We ran a collision-limit estimate on ωB97M(2)//PBE0-D3(BJ) on the gas-phase reaction Fe(C4H6)(CO)3 → Fe(C4H6)(CO)2 + CO (C4H6: butadiene) (remark: not checked against measurements; far from the other functionals; a ground state's spin is unsure) and found that its log10 of an upper bound on the high-pressure rate constant in s⁻¹ (200 °C) is -16.3, its log10 of an upper bound on the high-pressure rate constant in s⁻¹ (300 °C) is -10.1 and its log10 of an upper bound on the high-pressure rate constant in s⁻¹ (400 °C) is -5.7. When the gas-phase reaction GeBr4 → GeBr3 + Br is calculated with a collision-limit estimate on CCSD(T)//PBE0-D3(BJ) (remark: not checked against measurements), the log10 of an upper bound on the high-pressure rate constant in s⁻¹ (200 °C) is -15.6, the log10 of an upper bound on the high-pressure rate constant in s⁻¹ (300 °C) is -9.8 and the log10 of an upper bound on the high-pressure rate constant in s⁻¹ (400 °C) is -5.7. We ran a collision-limit estimate on CCSD(T)//PBE0-D3(BJ) on the gas-phase reaction GaMe2(OMe) → GaMe2 + OMe (remark: not checked against measurements) and found that its log10 of an upper bound on the high-pressure rate constant in s⁻¹ (200 °C) is -26.5, its log10 of an upper bound on the high-pressure rate constant in s⁻¹ (300 °C) is -18.6 and its log10 of an upper bound on the high-pressure rate constant in s⁻¹ (400 °C) is -13.1. When the gas-phase reaction SnCl3(SMe) → SnCl3 + SMe is calculated with a collision-limit estimate on PBE0-D3(BJ) (remark: not checked against measurements), the log10 of an upper bound on the high-pressure rate constant in s⁻¹ (200 °C) is -10.1, the log10 of an upper bound on the high-pressure rate constant in s⁻¹ (300 °C) is -5.1 and the log10 of an upper bound on the high-pressure rate constant in s⁻¹ (400 °C) is -1.6. We ran a collision-limit estimate on ωB97M-V//PBE0-D3(BJ) on the gas-phase reaction AlMe2Cl(NH2Me) → AlMe2Cl + MeNH2 (remark: not checked against measurements) and found that its log10 of an upper bound on the high-pressure rate constant in s⁻¹ (200 °C) is 4.4, its log10 of an upper bound on the high-pressure rate constant in s⁻¹ (300 °C) is 6.8 and its log10 of an upper bound on the high-pressure rate constant in s⁻¹ (400 °C) is 8.4. When the gas-phase reaction Ru(EtCp)(dmpd) → Ru(dmpd) + EtCp (dmpd: 2,4-dimethylpentadienyl) is calculated with a collision-limit estimate on r²SCAN-D4//PBE0-D3(BJ) (remark: not checked against measurements), the log10 of an upper bound on the high-pressure rate constant in s⁻¹ (200 °C) is -33.4, the log10 of an upper bound on the high-pressure rate constant in s⁻¹ (300 °C) is -23.7 and the log10 of an upper bound on the high-pressure rate constant in s⁻¹ (400 °C) is -16.9. When the gas-phase reaction VCl3(hmds) → VCl3 + hmds (hmds: bis(trimethylsilyl)amido) is calculated with a collision-limit estimate on PBE0-D3(BJ) (remark: not checked against measurements), the log10 of an upper bound on the high-pressure rate constant in s⁻¹ (200 °C) is -12.6, the log10 of an upper bound on the high-pressure rate constant in s⁻¹ (300 °C) is -6.7 and the log10 of an upper bound on the high-pressure rate constant in s⁻¹ (400 °C) is -2.6. We ran a collision-limit estimate on CCSD(T)//PBE0-D3(BJ) on the gas-phase reaction GeCl4(PMe3) → GeCl4 + PMe3 (remark: not checked against measurements; at the collision or kT/h limit) and found that its log10 of an upper bound on the high-pressure rate constant in s⁻¹ (200 °C) is 13.0. When the gas-phase reaction Ti(NH2)(NMe2)3 → Ti(NH2)(NMe2)2 + NMe2 is calculated with a collision-limit estimate on PBE0-D3(BJ) (remark: not checked against measurements), the log10 of an upper bound on the high-pressure rate constant in s⁻¹ (200 °C) is -14.2, the log10 of an upper bound on the high-pressure rate constant in s⁻¹ (300 °C) is -8.3 and the log10 of an upper bound on the high-pressure rate constant in s⁻¹ (400 °C) is -4.2. We ran a collision-limit estimate on r²SCAN-D4//PBE0-D3(BJ) on the gas-phase reaction SiMe(NH2)3 → SiMe(NH2)2 + NH2 (remark: not checked against measurements) and found that its log10 of an upper bound on the high-pressure rate constant in s⁻¹ (200 °C) is -28.8, its log10 of an upper bound on the high-pressure rate constant in s⁻¹ (300 °C) is -20.4 and its log10 of an upper bound on the high-pressure rate constant in s⁻¹ (400 °C) is -14.5. We ran a collision-limit estimate on ωB97M-V//PBE0-D3(BJ) on the gas-phase reaction [Sn(OiPr)2]2 → 2 Sn(OiPr)2 (remark: not checked against measurements) and found that its log10 of an upper bound on the high-pressure rate constant in s⁻¹ (200 °C) is 1.9, its log10 of an upper bound on the high-pressure rate constant in s⁻¹ (300 °C) is 5.3 and its log10 of an upper bound on the high-pressure rate constant in s⁻¹ (400 °C) is 7.6. When the gas-phase reaction Bi(OH) → Bi + OH is calculated with a collision-limit estimate on r²SCAN-D4//PBE0-D3(BJ) (remark: not checked against measurements), the log10 of an upper bound on the high-pressure rate constant in s⁻¹ (200 °C) is -13.8, the log10 of an upper bound on the high-pressure rate constant in s⁻¹ (300 °C) is -8.7 and the log10 of an upper bound on the high-pressure rate constant in s⁻¹ (400 °C) is -5.2. We ran a collision-limit estimate on ωB97M(2)//PBE0-D3(BJ) on the gas-phase reaction Al(iPr-amd)3 → Al(iPr-amd)2 + iPr-amd (iPr-amd: N,N'-diisopropylacetamidinato) (remark: not checked against measurements) and found that its log10 of an upper bound on the high-pressure rate constant in s⁻¹ (200 °C) is -30.1, its log10 of an upper bound on the high-pressure rate constant in s⁻¹ (300 °C) is -20.9 and its log10 of an upper bound on the high-pressure rate constant in s⁻¹ (400 °C) is -14.4. We ran a collision-limit estimate on ωB97M-V//PBE0-D3(BJ) on the gas-phase reaction TiCl3(hfac) → TiCl3 + hfac (hfac: hexafluoroacetylacetonato) (remark: not checked against measurements; unsure, as CCSD(T) disagrees) and found that its log10 of an upper bound on the high-pressure rate constant in s⁻¹ (200 °C) is -16.5, its log10 of an upper bound on the high-pressure rate constant in s⁻¹ (300 °C) is -9.9 and its log10 of an upper bound on the high-pressure rate constant in s⁻¹ (400 °C) is -5.4. We ran a collision-limit estimate on ωB97M(2)//PBE0-D3(BJ) on the gas-phase reaction Ti(MeCp)(NEtMe)3 → Ti(MeCp)(NEtMe)2 + NEtMe (remark: not checked against measurements) and found that its log10 of an upper bound on the high-pressure rate constant in s⁻¹ (200 °C) is -11.3, its log10 of an upper bound on the high-pressure rate constant in s⁻¹ (300 °C) is -5.6 and its log10 of an upper bound on the high-pressure rate constant in s⁻¹ (400 °C) is -1.7. We ran a collision-limit estimate on r²SCAN-D4//PBE0-D3(BJ) on the gas-phase reaction GeMe3(NH2) → GeMe2(NH2) + Me (remark: not checked against measurements) and found that its log10 of an upper bound on the high-pressure rate constant in s⁻¹ (200 °C) is -14.5, its log10 of an upper bound on the high-pressure rate constant in s⁻¹ (300 °C) is -8.8 and its log10 of an upper bound on the high-pressure rate constant in s⁻¹ (400 °C) is -4.8. We ran a collision-limit estimate on ωB97M(2)//PBE0-D3(BJ) on the gas-phase reaction ZrCl4(PH3) → ZrCl4 + PH3 (remark: not checked against measurements; at the collision or kT/h limit) and found that its log10 of an upper bound on the high-pressure rate constant in s⁻¹ (300 °C) is 13.1. We ran a collision-limit estimate on r²SCAN-D4//PBE0-D3(BJ) on the gas-phase reaction SeCl(NHtBu) → SeCl + NHtBu (remark: not checked against measurements) and found that its log10 of an upper bound on the high-pressure rate constant in s⁻¹ (200 °C) is -7.7, its log10 of an upper bound on the high-pressure rate constant in s⁻¹ (300 °C) is -3.1 and its log10 of an upper bound on the high-pressure rate constant in s⁻¹ (400 °C) is 0.2. We ran a collision-limit estimate on PBE0-D3(BJ) on the gas-phase reaction Sn(CH2Ph)Cl3 → SnCl3 + CH2Ph (remark: not checked against measurements) and found that its log10 of an upper bound on the high-pressure rate constant in s⁻¹ (200 °C) is -5.1, its log10 of an upper bound on the high-pressure rate constant in s⁻¹ (300 °C) is -0.7 and its log10 of an upper bound on the high-pressure rate constant in s⁻¹ (400 °C) is 2.3. When the gas-phase reaction AlH2 → AlH + H is calculated with a collision-limit estimate on ωB97M(2)//PBE0-D3(BJ) (remark: not checked against measurements), the log10 of an upper bound on the high-pressure rate constant in s⁻¹ (200 °C) is -6.6, the log10 of an upper bound on the high-pressure rate constant in s⁻¹ (300 °C) is -2.8 and the log10 of an upper bound on the high-pressure rate constant in s⁻¹ (400 °C) is -0.1. We ran a collision-limit estimate on ωB97M-V//PBE0-D3(BJ) on the gas-phase reaction BCl2(NHMe) → BCl2 + NHMe (remark: not checked against measurements) and found that its log10 of an upper bound on the high-pressure rate constant in s⁻¹ (200 °C) is -41.7, its log10 of an upper bound on the high-pressure rate constant in s⁻¹ (300 °C) is -31.0 and its log10 of an upper bound on the high-pressure rate constant in s⁻¹ (400 °C) is -23.6. We ran a collision-limit estimate on CCSD(T)//PBE0-D3(BJ) on the gas-phase reaction [AlMe2(OEt)]2 → 2 AlMe2(OEt) (remark: not checked against measurements) and found that its log10 of an upper bound on the high-pressure rate constant in s⁻¹ (200 °C) is -6.5, its log10 of an upper bound on the high-pressure rate constant in s⁻¹ (300 °C) is -1.7 and its log10 of an upper bound on the high-pressure rate constant in s⁻¹ (400 °C) is 1.7. When the gas-phase reaction NHCl2 → NHCl + Cl is calculated with a collision-limit estimate on CCSD(T)//PBE0-D3(BJ) (remark: not checked against measurements), the log10 of an upper bound on the high-pressure rate constant in s⁻¹ (200 °C) is -4.6, the log10 of an upper bound on the high-pressure rate constant in s⁻¹ (300 °C) is -0.8 and the log10 of an upper bound on the high-pressure rate constant in s⁻¹ (400 °C) is 1.8. When the gas-phase reaction Nb(SiMe3)Cl4 → NbCl4 + SiMe3 is calculated with a collision-limit estimate on PBE0-D3(BJ) (remark: not checked against measurements), the log10 of an upper bound on the high-pressure rate constant in s⁻¹ (200 °C) is 2.4, the log10 of an upper bound on the high-pressure rate constant in s⁻¹ (300 °C) is 5.3 and the log10 of an upper bound on the high-pressure rate constant in s⁻¹ (400 °C) is 7.3.